Calculated properties

With r2SCAN, we obtain for Zr2Co3Cu [P63/mmc] a mean atomic spin moment of cobalt including its induced spin density of 1.14 μB.
With r2SCAN+U, we obtain for BaCaEuSb2 [Cmc21] a mean atomic spin moment of europium including its induced spin density of 6.95 μB.
With r2SCAN+U, we obtain for AcNiF6 [C2/m, No. 12] a mean atomic spin moment of nickel including its induced spin density of 1 μB.
With r2SCAN, we obtain for Li3Mn2PaSe6 [C2/m] a mean atomic spin moment of manganese including its induced spin density of 5 μB.
Calculations on EuC2 [I4/mmm, No. 139] with r2SCAN+U yield a mean atomic spin moment of europium including its induced spin density of 6.99 μB.
Calculations on Rb3AgMn2Cl9 [P-3m1] with r2SCAN yield a mean atomic spin moment of manganese including its induced spin density of 4.49 μB.
Calculations on LaCoGaN [P4/nmm] with r2SCAN (remark: With all its spins parallel, the crystal lies 1.1 meV per spin above this order in r2SCAN, which is far less than in the model. So its spins don't follow the model, and none of these values can be relied on) yield a mean atomic spin moment of cobalt including its induced spin density of 0.43 μB.
With r2SCAN, we obtain for Ti2NiAl3 [P63/mmc, No. 194] a mean atomic spin moment of titanium including its induced spin density of 1.27 μB.
Calculations on RbGeVSe3 [P21/m] with r2SCAN+rVV10 yield a mean atomic spin moment of vanadium including its induced spin density of 2 μB.
Calculations on K2NiRh2O6 [C2/m, No. 12] with r2SCAN+U yield a mean atomic spin moment of nickel including its induced spin density of 2 μB and a mean atomic spin moment of rhodium including its induced spin density of 1 μB.
Calculations on V2Fe3Zn [P4/mmm, No. 123] with r2SCAN yield a mean atomic spin moment of vanadium including its induced spin density of 1.52 μB.
Calculations on BaSrCoWO6 [R3m, No. 160] with r2SCAN+U yield a mean atomic spin moment of cobalt including its induced spin density of 3 μB.
Calculations on Mg2NiTa2O8 [C2/c, No. 15] with r2SCAN+U yield a mean atomic spin moment of nickel including its induced spin density of 2 μB.
Calculations on RbGdFeO3 [P21/m, No. 11] with r2SCAN yield a mean atomic spin moment of gadolinium including its induced spin density of 6.97 μB and a mean atomic spin moment of iron including its induced spin density of 3.9 μB.
With r2SCAN, we obtain for Zr4CrZn3 [P4/mmm, No. 123] a mean atomic spin moment of chromium including its induced spin density of 1.57 μB.
With r2SCAN, we obtain for pyrite-type NiSe2 a mean atomic spin moment of nickel including its induced spin density of 1.58 μB.
With r2SCAN, we obtain for SrMnIrP2 [I-4m2, No. 119] a mean atomic spin moment of manganese including its induced spin density of 2.87 μB.
With r2SCAN+U, we obtain for NiPdUO6 [P42nm, No. 102] a mean atomic spin moment of nickel including its induced spin density of 2 μB.
Calculations on LiNiPt2 [Cmmm, No. 65] with r2SCAN yield a mean atomic spin moment of nickel including its induced spin density of 1.04 μB.
With r2SCAN, we obtain for FeMo2S4 [C2/c, No. 15] a mean atomic spin moment of iron including its induced spin density of 3.8 μB.
Calculations on ZnNiVO4 [Imma] with r2SCAN+U yield a mean atomic spin moment of nickel including its induced spin density of 2 μB and a mean atomic spin moment of vanadium including its induced spin density of 1 μB.
Calculations on BaAg2AlF8 [P-1, No. 2] with r2SCAN yield a mean atomic spin moment of silver including its induced spin density of 0.50 μB.
With r2SCAN, we obtain for BaMn2Bi2 [I4/mmm, No. 139] a mean atomic spin moment of manganese including its induced spin density of 4.65 μB.
Calculations on Tl5Os2Br12 [P-1, No. 2] with r2SCAN yield a mean atomic spin moment of osmium including its induced spin density of 0.10 μB.
Calculations on Mg2FeMoO6 [P1, No. 1] with r2SCAN+U (remark: Some of its fitted couplings may be false, so none of these values can be relied on) yield a mean atomic spin moment of iron including its induced spin density of 4 μB.
Calculations on ZrNi4As2 [P42/mnm, No. 136] with r2SCAN yield a mean atomic spin moment of nickel including its induced spin density of 0.11 μB.
Calculations on MgNiFe4O8 [C2/m] with r2SCAN yield a mean atomic spin moment of nickel including its induced spin density of 1.84 μB.
With r2SCAN+U, we obtain for K2Cu(CO3)2 [Fdd2, No. 43] a mean atomic spin moment of copper including its induced spin density of 1 μB.
Calculations on CuZn2Ta2O8 [C2/c, No. 15] with r2SCAN+U yield a mean atomic spin moment of copper including its induced spin density of 1 μB.
With r2SCAN, we obtain for NiRuIr4 [Pmmm, No. 47] a mean atomic spin moment of nickel including its induced spin density of 0.41 μB.
Calculations on LuWO4 [P2/c, No. 13] with r2SCAN+U yield a mean atomic spin moment of tungsten including its induced spin density of 1 μB.
With r2SCAN, we obtain for FeOCl [Pmmn, No. 59] a mean atomic spin moment of iron including its induced spin density of 4.77 μB.